Calculated properties

[r2SCAN+rVV10] As(0001)/La3TaO7(110) stack: shortest interatomic distance across the interface = 1.85 angstrom, interface dipole = 1.98 eV